Sc$_{4}$GeO$_{8}$ (C2/m) | r2SCAN+D3(BJ)-ATM (remark: doubtful) | directionally averaged hole effective mass (harmonic mean): 6.582 m_e
Pb2CdSSe2 (Imm2) | OFR2 (remark: doubtful) | directionally averaged hole effective mass (harmonic mean): 0.294 m_e
BaPbZr$_{2}$O$_{6}$ (Fm$\bar{3}$m) | HSE (remark: doubtful) | directionally averaged hole effective mass (harmonic mean): 1.487 m_e
CsLuTe$_{2}$ (R$\bar{3}$m) | GGA-PBEsol | directionally averaged hole effective mass (harmonic mean): 0.290 m_e | G$_{Hill}$: 18.31 GPa | isotropic Young's modulus in the Voigt–Reuss–Hill (VRH) scheme: 45.78 GPa | elastic stiffness constant C$_{11}$: 53.62 GPa | elastic stiffness constant C$_{12}$: 14.75 GPa
Bi$_{3}$Sb$_{3}$S$_{4}$Te$_{5}$ (P1), freestanding sheet, thickness 1 layer | r2SCAN+D3(BJ) | directionally averaged hole effective mass (harmonic mean): 0.351 m_e
WMoSSe$_{3}$ (P2/m), freestanding sheet, thickness 1 layer | r2SCAN+D3(BJ) | directionally averaged hole effective mass (harmonic mean): 0.509 m_e
CuAg$_{3}$N$_{4}$C$_{4}$O$_{4}$ (P$\bar{1}$) | rev-vdW-DF2 (remark: doubtful) | directionally averaged hole effective mass (harmonic mean): 1.029 m_e
Sc$_{2}$GaAlN$_{4}$ (C2/m) | GGA-PBEsol | directionally averaged hole effective mass (harmonic mean): 0.597 m_e | G$_{Hill}$: 133.6 GPa | isotropic Young's modulus in the Voigt–Reuss–Hill (VRH) scheme: 334.8 GPa | isotropic Poisson ratio (VRH): 0.253 | v$_{L}$ (polycrystal): 8.959 km/s
Cu3AgHg2Si2S8 (P1) | GGA-PBEsol (remark: doubtful) | directionally averaged hole effective mass (harmonic mean): 0.417 m_e
FrCsAu6Se4 (C2/m) | r²SCAN | directionally averaged hole effective mass (harmonic mean): 0.633 m_e | G$_{Hill}$: 5.20 GPa | isotropic Young's modulus in the Voigt–Reuss–Hill (VRH) scheme: 13.74 GPa | energy relative to the composition-weighted average of FrAu$_{3}$Se$_{2}$ and CsAu$_{3}$Se$_{2}$ in their P$\bar{3}$m1 forms: 0.178 meV/atom | isotropic Poisson ratio (VRH): 0.321 | v$_{L}$ (polycrystal): 1.565 km/s
Al$_{2}$GaS$_{3}$ (C2/m) | rev-vdW-DF2 | directionally averaged hole effective mass (harmonic mean): 1.797 m_e | energy relative to the composition-weighted average of GaS and AlS in their C2/m forms: -9.764 meV/atom
CrGaSe$_{3}$ (P2$_{1}$/m), freestanding sheet, N = 2 layers | rVV10 | directionally averaged hole effective mass (harmonic mean): 0.767 m_e | largest local magnetic moment (spin contribution): 2.930 μB
Ga$_{5}$P$_{2}$As$_{2}$Sb (Cm) | r²SCAN | directionally averaged hole effective mass (harmonic mean): 0.152 m_e
CrAlSe$_{3}$ (P2$_{1}$/m), freestanding sheet, thickness 1 layer | LDA (remark: doubtful) | directionally averaged hole effective mass (harmonic mean): 1.012 m_e
Cd$_{4}$AsSe$_{2}$I (I$\bar{4}$2m) | GGA-PBEsol (remark: doubtful) | directionally averaged hole effective mass (harmonic mean): 0.118 m_e
Rb$_{2}$ZrCl$_{4}$Br$_{2}$ (I4/m) | HSE12 (remark: doubtful) | directionally averaged hole effective mass (harmonic mean): 2.155 m_e